Calculated properties

| formula | symmetry | system | theory | remark | result |
|---|---|---|---|---|---|
| rhombohedral NaMoO$_2$ | R$\bar{3}$m, rhombohedral | (11$\bar{2}$0) surface, 7.1 Å film | DFT-r2SCAN | - | density of electronic states g(E) within roughly 0.2 eV on either side of the Fermi level 0.188 states/eV per atom |
| Si4H | - | sheet, with Cl for the outermost H | DFT-r2SCAN | - | IP 5.89 eV |
| orthorhombic TiTaNbC$_3$ | Imm2, orthorhombic | - | DFT-r2SCAN | - | density of electronic states g(E) within roughly 0.2 eV on either side of the Fermi level 0.296 states/eV per atom |
| BaSr2Co3O6 | C2 | - | DFT-PBE | - | density of electronic states g(E) within roughly 0.4 eV on either side of the Fermi level 0.556 states/eV per atom; spin polarization near the Fermi level -74.04 %; largest on-site spin moment 2.444 μB |
| cubic ZnSb$_2$ | Pa$\bar{3}$, cubic | (001) surface, 6.6 Å film | r2SCAN+D4 | - | surface energy per unit area 0.35 J/m2 |
| trigonal ordered W$_{0.5}$Mo$_{0.5}$Al$_5$ | P312, trigonal | $\mathrm{Zn_{Al}}$ center (site 3 of 5), 1 in 30 | DFT-PBE | doubtful: it includes the strain energy of another functional's geometry | energy of substitution 0.46 eV |
| monoclinic ordered In$_{0.25}$Ga$_{0.75}$As | Cm, monoclinic | - | DFT-PBEsol | - | a 15.18 Å; length of lattice vector b 4.080 Å; lattice constant c 7.068 Å; mass density 5.340 g/cm^3; average distance from each atom to its closest neighbor 2.482 Å; conventional unit-cell parameter β 117.6 deg |
| FeCu4Al5 | P4/mmm | Co substituting for Fe, 1 in 4 | DFT-r2SCAN | - | density of electronic states g(E) within roughly 0.4 eV on either side of the Fermi level 0.252 states/eV per atom |